When strontium copper manganese sulfide (SrCuMnS3) (space group P2_1/m, no. 11) is calculated with DFT (r2SCAN), the avg. Bader charge (Sr) is 1.54 e, the avg. Bader charge (Cu) is 0.51 e, the avg. Bader charge (Mn) is 1.32 e and the avg. Bader charge (S) is -1.12 e.

When C13H10Ag3As2NO5 (space group P-1, no. 2) is calculated with r2SCAN+rVV10, the hole effective mass at 4° from the a axis is 2.4 m_0 and the effective mass of holes at 5° to the ac-plane normal is 9.7 m_0.

When β-HfB2O5 is calculated with DFT (r2SCAN), the E_f is -3.04 eV per atom.

We ran DFT (r2SCAN) on rubidium sodium niobium oxide (RbNa2NbO4) (space group I-42m, no. 121) and found that its electron band mass is 0.67 m_0.

We ran r2SCAN+rVV10 on cesium scandium neptunium sulfide (Cs3Sc3NpS8) (space group R-3m, no. 166) and found that its avg. Bader charge (Cs) is 0.80 e, its avg. Bader charge (Sc) is 1.89 e, its avg. Bader charge (Np) is 2.03 e and its avg. Bader charge (S) is -1.26 e.

We ran DFT (r2SCAN) on the Y-Sc-Ni compound Y2ScNi (space group Pnma, no. 62) and found that its bare conduction-electron plasma energy E_p is 1.77 eV, its lowest bare plasma energy over all polarisations is 1.54 eV, its lowest plasmon excitation energy is 12.35 eV, its solar absorptance of an opaque sample is 44 %, its light transmittance τ_v of a 10 nm layer is 26 % and its width of the energy range where the principal components of Re ε differ in sign is 0.00 eV.

We ran DFT (r2SCAN) on the Sr-In-Sn compound Sr2InSn (space group P2_1/m, no. 11) and found that its E_f is -0.71 eV per atom.

We ran DFT (r2SCAN) on Sc4Mg3Pt (space group P4/mmm) and found that its perceptual lightness L* is 77, its colour parameter a* is 0.00, its CIE b* is 1 and its C*_ab is 1.

When BaRhBi (space group C2/m) is calculated with r2SCAN+rVV10, the real part of the relative permittivity at 633 nm is 0.08 and the imaginary part of the dielectric function at 633 nm is 14.

We ran r2SCAN+rVV10 on C13H10BrNO (space group P-1) and found that its mean C Bader volume is 10.2 Å3, its mean H Bader volume is 5.7 Å3, its mean O Bader volume is 17.9 Å3, its mean N Bader volume is 13.6 Å3 and its mean Br Bader volume is 36.1 Å3.

When titanium niobium silicide (Ti5Nb5Si6) (space group Amm2, no. 38) is calculated with DFT (r2SCAN), the DOS at the Fermi level is 0.71 per eV per atom.

When sodium silver hafnium fluoride (NaAgHfF6) (space group P-31c, no. 163) is calculated with DFT (r2SCAN), the convex hull distance ΔE_hull is 53 meV atom⁻¹, the cohesive energy is 4.92 eV per atom, the D_calc is 5.08 g cm⁻³ and the heat of formation with spin-orbit effects included is -3.182 eV per atom.